{"compound": "IrSn", "space_group": "P-62m", "method": "DFT (r2SCAN)", "electron-phonon resistivity at 300 K along the direction of highest conductivity [μΩ·cm]": 2.01, "maximum-to-minimum directional resistivity ratio": 23.70, "Ziman resistivity ρ_e-ph at T = 77 K (r²SCAN) [μΩ·cm]": 1.06, "temperature coefficient of the phonon-limited resistivity at 300 K in r2SCAN [% per K]": 0.35, "Drude relaxation time at 300 K (r2SCAN) [fs]": 28.2, "ħω_p (r²SCAN) [eV]": 5.59}
{"compound": "NaTi2CO2", "space_group": "P-3m1", "method": "DFT-PBEsol", "electron-phonon resistivity at 300 K along the direction of highest conductivity [μΩ·cm]": 16.50, "maximum-to-minimum directional resistivity ratio": 63.67, "resistivity due to phonon scattering at 77 K, calculated with Ziman's formula [μΩ·cm]": 1.11, "relative temperature coefficient of the electron-phonon resistivity, d(ln ρ)/dT, at 300 K [% per K]": 0.48, "τ_Drude(300 K) [fs]": 12.4, "Drude plasma frequency ω_p from PBEsol [eV]": 4.02}
{"compound": "Hf2InB", "space_group": "P63/mmc", "method": "DFT (r2SCAN)", "electron-phonon resistivity at 300 K along the direction of highest conductivity [μΩ·cm]": 20.28}
{"compound": "C15 Pt2Y", "method": "DFT-PBEsol", "electron-phonon resistivity at 300 K along the direction of highest conductivity [μΩ·cm]": 53.73, "maximum-to-minimum directional resistivity ratio": 1.00, "ρ(300 K) for 8 nm × 8 nm wire [μΩ·cm]": 71.0}
{"compound": "HNaPd", "space_group": "P-6m2", "method": "DFT-PBEsol", "electron-phonon resistivity at 300 K along the direction of highest conductivity [μΩ·cm]": 8.11, "maximum-to-minimum directional resistivity ratio": 1.15, "resistivity due to phonon scattering at 77 K, calculated with Ziman's formula [μΩ·cm]": 1.75, "relative temperature coefficient of the electron-phonon resistivity, d(ln ρ)/dT, at 300 K [% per K]": 0.39, "τ_Drude(300 K) [fs]": 17.7, "Drude plasma frequency ω_p from PBEsol [eV]": 5.58}
{"compound": "SrAlSi2", "space_group": "P-3m1", "method": "DFT-PBEsol", "electron-phonon resistivity at 300 K along the direction of highest conductivity [μΩ·cm]": 39.00, "maximum-to-minimum directional resistivity ratio": 4.05, "resistivity due to phonon scattering at 77 K, calculated with Ziman's formula [μΩ·cm]": 6.10, "relative temperature coefficient of the electron-phonon resistivity, d(ln ρ)/dT, at 300 K [% per K]": 0.39, "τ_Drude(300 K) [fs]": 11.1, "Drude plasma frequency ω_p from PBEsol [eV]": 2.91}
{"compound": "CSc2Sn MAX phase", "method": "DFT-PBEsol", "electron-phonon resistivity at 300 K along the direction of highest conductivity [μΩ·cm]": 18.17, "maximum-to-minimum directional resistivity ratio": 10.48, "resistivity due to phonon scattering at 77 K, calculated with Ziman's formula [μΩ·cm]": 4.70, "relative temperature coefficient of the electron-phonon resistivity, d(ln ρ)/dT, at 300 K [% per K]": 0.37, "τ_Drude(300 K) [fs]": 8.7, "Drude plasma frequency ω_p from PBEsol [eV]": 4.64}
{"compound": "AsBiTh", "space_group": "P4/nmm", "method": "DFT-PBEsol", "electron-phonon resistivity at 300 K along the direction of highest conductivity [μΩ·cm]": 12.30, "maximum-to-minimum directional resistivity ratio": 2.04, "resistivity due to phonon scattering at 77 K, calculated with Ziman's formula [μΩ·cm]": 2.96, "relative temperature coefficient of the electron-phonon resistivity, d(ln ρ)/dT, at 300 K [% per K]": 0.35, "τ_Drude(300 K) [fs]": 15.1, "Drude plasma frequency ω_p from PBEsol [eV]": 4.68}
{"compound": "AlGeNa", "space_group": "P4/nmm", "method": "DFT-PBEsol", "electron-phonon resistivity at 300 K along the direction of highest conductivity [μΩ·cm]": 91.23, "maximum-to-minimum directional resistivity ratio": 24.77, "resistivity due to phonon scattering at 77 K, calculated with Ziman's formula [μΩ·cm]": 24.71, "relative temperature coefficient of the electron-phonon resistivity, d(ln ρ)/dT, at 300 K [% per K]": 0.36, "τ_Drude(300 K) [fs]": 10.0, "Drude plasma frequency ω_p from PBEsol [eV]": 1.91}
{"compound": "C3ScTa2", "space_group": "P-3m1", "method": "DFT-PBEsol", "electron-phonon resistivity at 300 K along the direction of highest conductivity [μΩ·cm]": 17.05, "maximum-to-minimum directional resistivity ratio": 1.32, "resistivity due to phonon scattering at 77 K, calculated with Ziman's formula [μΩ·cm]": 2.25, "relative temperature coefficient of the electron-phonon resistivity, d(ln ρ)/dT, at 300 K [% per K]": 0.46, "τ_Drude(300 K) [fs]": 8.9, "Drude plasma frequency ω_p from PBEsol [eV]": 5.19}
{"compound": "FeB-type NiY", "space_group": "Pnma", "method": "DFT-PBEsol", "electron-phonon resistivity at 300 K along the direction of highest conductivity [μΩ·cm]": 28.43, "maximum-to-minimum directional resistivity ratio": 1.89, "resistivity due to phonon scattering at 77 K, calculated with Ziman's formula [μΩ·cm]": 6.60, "relative temperature coefficient of the electron-phonon resistivity, d(ln ρ)/dT, at 300 K [% per K]": 0.35, "τ_Drude(300 K) [fs]": 10.5, "Drude plasma frequency ω_p from PBEsol [eV]": 3.61}
{"compound": "Ba3Al2Sn2", "space_group": "Immm", "method": "DFT (r2SCAN)", "electron-phonon resistivity at 300 K along the direction of highest conductivity [μΩ·cm]": 52.40}
{"compound": "Ga2LiTc", "space_group": "I4/mmm", "method": "DFT-PBEsol", "electron-phonon resistivity at 300 K along the direction of highest conductivity [μΩ·cm]": 19.06, "maximum-to-minimum directional resistivity ratio": 1.86, "resistivity due to phonon scattering at 77 K, calculated with Ziman's formula [μΩ·cm]": 3.60, "relative temperature coefficient of the electron-phonon resistivity, d(ln ρ)/dT, at 300 K [% per K]": 0.37, "τ_Drude(300 K) [fs]": 42.9, "Drude plasma frequency ω_p from PBEsol [eV]": 2.03}
{"compound": "AuKZn2", "space_group": "R-3m", "method": "DFT-PBEsol", "electron-phonon resistivity at 300 K along the direction of highest conductivity [μΩ·cm]": 10.78, "maximum-to-minimum directional resistivity ratio": 10.42, "resistivity due to phonon scattering at 77 K, calculated with Ziman's formula [μΩ·cm]": 3.49, "relative temperature coefficient of the electron-phonon resistivity, d(ln ρ)/dT, at 300 K [% per K]": 0.34, "τ_Drude(300 K) [fs]": 9.8, "Drude plasma frequency ω_p from PBEsol [eV]": 5.68}
{"compound": "LaCl", "space_group": "P63/mmc", "method": "DFT (r2SCAN)", "electron-phonon resistivity at 300 K along the direction of highest conductivity [μΩ·cm]": 13.30, "maximum-to-minimum directional resistivity ratio": 27.31, "Ziman resistivity ρ_e-ph at T = 77 K (r²SCAN) [μΩ·cm]": 3.58, "temperature coefficient of the phonon-limited resistivity at 300 K in r2SCAN [% per K]": 0.351, "Drude relaxation time at 300 K (r2SCAN) [fs]": 17.2, "ħω_p (r²SCAN) [eV]": 3.81}
{"compound": "Li2PdH2", "space_group": "I4/mmm", "method": "DFT (r2SCAN)", "electron-phonon resistivity at 300 K along the direction of highest conductivity [μΩ·cm]": 7.42, "maximum-to-minimum directional resistivity ratio": 18.30, "Ziman resistivity ρ_e-ph at T = 77 K (r²SCAN) [μΩ·cm]": 0.79, "temperature coefficient of the phonon-limited resistivity at 300 K in r2SCAN [% per K]": 0.56, "Drude relaxation time at 300 K (r2SCAN) [fs]": 42.7, "ħω_p (r²SCAN) [eV]": 3.25}
{"compound": "TeY", "space_group": "P63/mmc", "method": "DFT-PBEsol", "electron-phonon resistivity at 300 K along the direction of highest conductivity [μΩ·cm]": 38.79, "maximum-to-minimum directional resistivity ratio": 1.29, "resistivity due to phonon scattering at 77 K, calculated with Ziman's formula [μΩ·cm]": 9.01, "relative temperature coefficient of the electron-phonon resistivity, d(ln ρ)/dT, at 300 K [% per K]": 0.35, "τ_Drude(300 K) [fs]": 8.8, "Drude plasma frequency ω_p from PBEsol [eV]": 3.49}
{"compound": "P3Pt4SiSr4", "space_group": "R3", "method": "DFT-PBEsol", "electron-phonon resistivity at 300 K along the direction of highest conductivity [μΩ·cm]": 183.21, "maximum-to-minimum directional resistivity ratio": 1.19, "resistivity due to phonon scattering at 77 K, calculated with Ziman's formula [μΩ·cm]": 30.06, "relative temperature coefficient of the electron-phonon resistivity, d(ln ρ)/dT, at 300 K [% per K]": 0.37, "τ_Drude(300 K) [fs]": 6.1, "Drude plasma frequency ω_p from PBEsol [eV]": 2.03}
{"compound": "Be2NiRh", "space_group": "Fm-3m", "method": "DFT-PBEsol", "electron-phonon resistivity at 300 K along the direction of highest conductivity [μΩ·cm]": 3.81, "maximum-to-minimum directional resistivity ratio": 1.00, "resistivity due to phonon scattering at 77 K, calculated with Ziman's formula [μΩ·cm]": 0.39, "relative temperature coefficient of the electron-phonon resistivity, d(ln ρ)/dT, at 300 K [% per K]": 0.42, "τ_Drude(300 K) [fs]": 30.1, "Drude plasma frequency ω_p from PBEsol [eV]": 6.53}
{"compound": "BaNi2P2", "space_group": "I4/mmm", "method": "DFT-PBEsol", "electron-phonon resistivity at 300 K along the direction of highest conductivity [μΩ·cm]": 24.17, "maximum-to-minimum directional resistivity ratio": 2.04, "ρ(300 K) for 8 nm × 8 nm wire [μΩ·cm]": 31.9}
{"compound": "B19 IrW", "method": "DFT (r2SCAN)", "electron-phonon resistivity at 300 K along the direction of highest conductivity [μΩ·cm]": 11.71}
{"compound": "Ag2HgPd", "space_group": "P4/mmm", "method": "DFT-PBEsol", "electron-phonon resistivity at 300 K along the direction of highest conductivity [μΩ·cm]": 4.26, "maximum-to-minimum directional resistivity ratio": 1.66, "resistivity due to phonon scattering at 77 K, calculated with Ziman's formula [μΩ·cm]": 0.98, "relative temperature coefficient of the electron-phonon resistivity, d(ln ρ)/dT, at 300 K [% per K]": 0.35, "τ_Drude(300 K) [fs]": 31.4, "Drude plasma frequency ω_p from PBEsol [eV]": 5.63}
{"compound": "CuLi2Sn2", "space_group": "I41/amd", "method": "DFT-PBEsol", "electron-phonon resistivity at 300 K along the direction of highest conductivity [μΩ·cm]": 10.75, "maximum-to-minimum directional resistivity ratio": 1.18, "resistivity due to phonon scattering at 77 K, calculated with Ziman's formula [μΩ·cm]": 1.77, "relative temperature coefficient of the electron-phonon resistivity, d(ln ρ)/dT, at 300 K [% per K]": 0.37, "τ_Drude(300 K) [fs]": 15.8, "Drude plasma frequency ω_p from PBEsol [eV]": 5.22}
{"compound": "Li2YCu2Si2", "space_group": "R-3m", "method": "DFT (r2SCAN)", "electron-phonon resistivity at 300 K along the direction of highest conductivity [μΩ·cm]": 9.51, "maximum-to-minimum directional resistivity ratio": 7.54, "Ziman resistivity ρ_e-ph at T = 77 K (r²SCAN) [μΩ·cm]": 1.61, "temperature coefficient of the phonon-limited resistivity at 300 K in r2SCAN [% per K]": 0.39, "Drude relaxation time at 300 K (r2SCAN) [fs]": 18.8, "ħω_p (r²SCAN) [eV]": 4.41}
{"compound": "GeSTh", "space_group": "I4/mmm", "method": "DFT-PBEsol", "electron-phonon resistivity at 300 K along the direction of highest conductivity [μΩ·cm]": 13.87, "maximum-to-minimum directional resistivity ratio": 9.97, "resistivity due to phonon scattering at 77 K, calculated with Ziman's formula [μΩ·cm]": 3.52, "relative temperature coefficient of the electron-phonon resistivity, d(ln ρ)/dT, at 300 K [% per K]": 0.35, "τ_Drude(300 K) [fs]": 11.1, "Drude plasma frequency ω_p from PBEsol [eV]": 4.72}
{"compound": "GeHf2Te2", "space_group": "R-3m", "method": "DFT-PBEsol", "electron-phonon resistivity at 300 K along the direction of highest conductivity [μΩ·cm]": 16.21, "maximum-to-minimum directional resistivity ratio": 3.06, "resistivity due to phonon scattering at 77 K, calculated with Ziman's formula [μΩ·cm]": 3.68, "relative temperature coefficient of the electron-phonon resistivity, d(ln ρ)/dT, at 300 K [% per K]": 0.356, "τ_Drude(300 K) [fs]": 15.6, "Drude plasma frequency ω_p from PBEsol [eV]": 3.88}
{"compound": "Hf3NiTe2Zr3", "space_group": "P-62m", "method": "DFT-PBEsol", "electron-phonon resistivity at 300 K along the direction of highest conductivity [μΩ·cm]": 13.70, "maximum-to-minimum directional resistivity ratio": 21.25, "resistivity due to phonon scattering at 77 K, calculated with Ziman's formula [μΩ·cm]": 6.22, "relative temperature coefficient of the electron-phonon resistivity, d(ln ρ)/dT, at 300 K [% per K]": 0.36, "τ_Drude(300 K) [fs]": 15.7, "Drude plasma frequency ω_p from PBEsol [eV]": 2.88}
{"compound": "AlPt2Sr2", "space_group": "Immm", "method": "DFT-PBEsol", "electron-phonon resistivity at 300 K along the direction of highest conductivity [μΩ·cm]": 11.64, "maximum-to-minimum directional resistivity ratio": 4.31, "resistivity due to phonon scattering at 77 K, calculated with Ziman's formula [μΩ·cm]": 3.70, "relative temperature coefficient of the electron-phonon resistivity, d(ln ρ)/dT, at 300 K [% per K]": 0.354, "τ_Drude(300 K) [fs]": 15.2, "Drude plasma frequency ω_p from PBEsol [eV]": 4.00}
{"compound": "As2LaMg2", "space_group": "P-3m1", "method": "DFT (r2SCAN)", "electron-phonon resistivity at 300 K along the direction of highest conductivity [μΩ·cm]": 44.70}
{"compound": "L12 Al3Sc", "method": "DFT-PBEsol", "electron-phonon resistivity at 300 K along the direction of highest conductivity [μΩ·cm]": 6.39, "maximum-to-minimum directional resistivity ratio": 1.00, "resistivity due to phonon scattering at 77 K, calculated with Ziman's formula [μΩ·cm]": 0.47, "relative temperature coefficient of the electron-phonon resistivity, d(ln ρ)/dT, at 300 K [% per K]": 0.41, "τ_Drude(300 K) [fs]": 23.0, "Drude plasma frequency ω_p from PBEsol [eV]": 5.77}
{"compound": "Be8P8Sc3", "space_group": "P-3m1", "method": "DFT-PBEsol", "electron-phonon resistivity at 300 K along the direction of highest conductivity [μΩ·cm]": 21.31, "maximum-to-minimum directional resistivity ratio": 7.49, "resistivity due to phonon scattering at 77 K, calculated with Ziman's formula [μΩ·cm]": 2.09, "relative temperature coefficient of the electron-phonon resistivity, d(ln ρ)/dT, at 300 K [% per K]": 0.447, "τ_Drude(300 K) [fs]": 22.1, "Drude plasma frequency ω_p from PBEsol [eV]": 2.72}
{"compound": "Al2CoRu", "space_group": "Fm-3m", "method": "DFT-PBEsol", "electron-phonon resistivity at 300 K along the direction of highest conductivity [μΩ·cm]": 5.60, "maximum-to-minimum directional resistivity ratio": 1.00, "ρ(300 K) for 8 nm × 8 nm wire [μΩ·cm]": 15.2}